Ga2CO (P3m1) was studied in MACE-MPA-0 (machine-learned potential), where its elastic constant C44 equals 40.88 GPa.

Within MACE-MPA-0 (machine-learned potential), TiCoNiSi6 (P3m1) is found to have an elastic constant C44 of 76.02 GPa and a Poisson's ratio (Hill average) of 0.302.

Within EAM (force field), Ta2W2Mo (I4mm) is found to have an elastic constant C44 of 117.5 GPa, a Poisson's ratio (Hill average) of 0.309, a longitudinal speed of sound in a polycrystal of 4.832 km/s, a transverse speed of sound in a polycrystal of 2.542 km/s and an elastic Debye temperature of 331.9 K.

Within MACE-MPA-0 (machine-learned potential), InGaNSb (R3m) is found to have an elastic constant C44 of 23.09 GPa.